Within DFT (LDA), Mg2AgAuIn2Te6 (P1) (remark: doubtful: it includes the strain energy of another functional's geometry) is found to have a formation energy referenced to the Cm phases of MgAgInTe₃ and MgAuInTe₃ of -3.586 meV atom⁻¹.